Simulation summary

Q: What does PW91 give for MnAs2FeO6 (R3m)?
A: The D(E) averaged from about 0.2 eV below to about 0.2 eV above EF is 0.213 states/eV per atom, the electron spin polarization in an energy window around EF is -100 % and the maximum local spin moment is 3.853 Bohr magnetons.

Task: estimate the WC result for NbV (Cmmm).
Answer: D(E) averaged from about 0.2 eV below to about 0.2 eV above EF 1.601 states/eV per atom and Fermi velocity averaged over the Fermi surface 4.003 10⁵ m/s

Q: What does WC give for a sheet of TiVO4 (uniaxially strained in-plane by +1.5%, normal to a shortest lattice vector)?
A: The D(E) averaged from about 0.2 eV below to about 0.2 eV above EF is 0.510 states/eV per atom, the electron spin polarization in an energy window around EF is 99.98 % and the maximum local spin moment is 0.774 Bohr magnetons.

Task: estimate the LDA result for CoCdSb2S2 (Pm).
Answer: D(E) averaged from about 0.2 eV below to about 0.2 eV above EF 0.257 states/eV per atom

Task: estimate the PBE+D2 result for CdSiN2 (P-6m2) (using the ZnSiN2 cell parameters).
Answer: D(E) averaged from about 0.2 eV below to about 0.2 eV above EF 0.343 states/eV per atom and Fermi velocity averaged over the Fermi surface 5.589 10⁵ m/s

Q: What does LDA (VWN)+SOC give for TaN (P-6m2) (using the WN cell parameters)?
A: The D(E) averaged from about 0.2 eV below to about 0.2 eV above EF is 0.026 states/eV per atom.

Q: What does PBE give for ordered RuGe0.5Si0.5 (P4/mmm)?
A: The D(E) averaged from about 0.2 eV below to about 0.2 eV above EF is 0.145 states/eV per atom.

Task: estimate the revPBE result for TaNb2WC4 (Pmm2).
Answer: D(E) averaged from about 0.2 eV below to about 0.2 eV above EF 0.628 states/eV per atom

Q: What does optB88-vdW give for MoRu (P-3m1)?
A: The D(E) averaged from about 0.2 eV below to about 0.2 eV above EF is 1.048 states/eV per atom.

Task: estimate the r2SCAN result for LaTaTe (P4/nmm) (under 8 GPa).
Answer: D(E) averaged from about 0.2 eV below to about 0.2 eV above EF 1.393 states/eV per atom

Q: What does vdW-DF-C09 give for L12 ScAl3 (Pm-3m)?
A: The D(E) averaged from about 0.2 eV below to about 0.2 eV above EF is 0.317 states/eV per atom and the Fermi velocity averaged over the Fermi surface is 7.363 10⁵ m/s.

Q: What does revPBE give for HfMoCN (R3m)?
A: The D(E) averaged from about 0.2 eV below to about 0.2 eV above EF is 0.513 states/eV per atom.

Q: What does WC give for HfRh3 (Pm-3m)?
A: The D(E) averaged from about 0.2 eV below to about 0.2 eV above EF is 0.923 states/eV per atom and the Fermi velocity averaged over the Fermi surface is 4.137 10⁵ m/s.

Q: What does r2SCAN give for C15 ZrZn2?
A: The D(E) averaged from about 0.2 eV below to about 0.2 eV above EF is 1.185 states/eV per atom.

Q: What does r2SCAN give for NbWMo (P3m1) (under 6 GPa)?
A: The D(E) averaged from about 0.2 eV below to about 0.2 eV above EF is 0.455 states/eV per atom and the Fermi velocity averaged over the Fermi surface is 8.233 10⁵ m/s.

Task: estimate the rev-vdW-DF2 result for GeSi3C6 (R3m) (at 2 GPa) (remark: doubtful).
Answer: D(E) averaged from about 0.2 eV below to about 0.2 eV above EF 0.176 states/eV per atom